Calculated properties

crystal & space group & case & method & substitution energy [eV] \\
\hline
RbAuTe & #194 & I-for-Te substitution, substitution level 1/8 & MACE-MPA-0+D3(BJ) (machine-learned potential) & -0.2 \\